DFT results

Q: What does PBEsol give for Cu diffusion along the Σ7 (321)[-111] symmetric tilt grain boundary in fcc Ir (remark: the same calculation in r2SCAN missed its lab check)?
A: The activation energy for diffusion along [-111] (including any defect formation energy) is 2.64 eV, the activation energy for diffusion along [1-45] (including any defect formation energy) is 2.71 eV, the minimum activation energy over directions, referenced to bulk diffusion is -1.72 eV and the Q<sub>gb</sub> − Q<sub>v</sub> + E<sub>seg</sub> (minimum over directions, E<sub>seg</sub> < 0 for segregation) is -1.88 eV.

Q: What does PBEsol give for S diffusion along the Σ3 (111)[1-10] symmetric tilt grain boundary in fcc Rh (remark: the same calculation in r2SCAN missed its lab check)?
A: The activation energy for diffusion along [1-10] (including any defect formation energy) is 2.42 eV, the activation energy for diffusion along [11-2] (including any defect formation energy) is 2.42 eV, the minimum activation energy over directions, referenced to bulk diffusion is -0.09 eV and the Q<sub>gb</sub> − Q<sub>v</sub> + E<sub>seg</sub> (minimum over directions, E<sub>seg</sub> < 0 for segregation) is -0.19 eV.

Task: estimate the PBEsol result for diffusive transport of silicon in the bulk of aluminum (remark: the same calculation in r2SCAN missed its lab check).
Answer: activation energy of diffusion, E<sub>a</sub>, with any defect formation energy included 1.28 eV

Q: What does r2SCAN give for Cl diffusion along the Σ9 (114)[1-10] STGB in bcc Mo (remark: this method missed its lab check)?
A: The activation energy for diffusion along [1-10] (including any defect formation energy) is 1.31 eV, the activation energy for diffusion along [22-1] (including any defect formation energy) is 3.14 eV, the minimum activation energy over directions, referenced to bulk diffusion is -1.76 eV and the Q<sub>gb</sub> − Q<sub>v</sub> + E<sub>seg</sub> (minimum over directions, E<sub>seg</sub> < 0 for segregation) is -4.35 eV.

Task: estimate the PBEsol result for Si diffusion along the (10-13)[1-210] symmetric tilt grain boundary in hcp Ru (remark: the same calculation in r2SCAN missed its lab check).
Answer: activation energy for diffusion along [1-210] (including any defect formation energy) 3.31 eV, activation energy for diffusion along [30-3-2] (including any defect formation energy) 4.81 eV, minimum activation energy over directions, referenced to bulk diffusion -1.31 eV and Q<sub>gb</sub> − Q<sub>v</sub> + E<sub>seg</sub> (minimum over directions, E<sub>seg</sub> < 0 for segregation) -2.04 eV

Q: What does r2SCAN give for Re transport along the coincidence interface of Mo(110) with β-Si<sub>3</sub>N<sub>4</sub>(0001) (15:2 heterointerface supercell, azimuthal angle 19.5°, misfit strain of 3.6% and 1.5% accommodated in Si<sub>3</sub>N<sub>4</sub>) (remark: this method missed its lab check; an idealized interface)?
A: The activation energy for diffusion along [-111] (including any defect formation energy) is 4.11 eV, the activation energy for diffusion along [1-12] (including any defect formation energy) is 4.11 eV, the minimum activation energy over directions, referenced to bulk diffusion is -0.47 eV and the Q<sub>gb</sub> − Q<sub>v</sub> + E<sub>seg</sub> (minimum over directions, E<sub>seg</sub> < 0 for segregation) is -0.91 eV.

Task: estimate the r2SCAN result for Ti diffusion along the Σ3 (111)[1-10] symmetric tilt grain boundary in fcc Cu (remark: this method missed its lab check).
Answer: activation energy for diffusion along [1-10] (including any defect formation energy) 1.83 eV, activation energy for diffusion along [11-2] (including any defect formation energy) 1.83 eV, minimum activation energy over directions, referenced to bulk diffusion -0.04 eV and Q<sub>gb</sub> − Q<sub>v</sub> + E<sub>seg</sub> (minimum over directions, E<sub>seg</sub> < 0 for segregation) -0.03 eV

Q: What does RPBE give for H diffusion along the coincidence interface of Ru(0001) with Ta-terminated WC-type TaN(0001) (matched at 16:13 surface cells, rotated by 13.9°, TaN strained by 2.2% and 2.2%) (remark: the same calculation in r2SCAN missed its lab check; an idealized interface)?
A: The activation energy for diffusion along [2-1-10] (including any defect formation energy) is 0.79 eV, the activation energy for diffusion along [01-10] (including any defect formation energy) is 0.79 eV, the minimum activation energy over directions, referenced to bulk diffusion is 0.30 eV and the Q<sub>gb</sub> − Q<sub>v</sub> + E<sub>seg</sub> (minimum over directions, E<sub>seg</sub> < 0 for segregation) is -0.17 eV.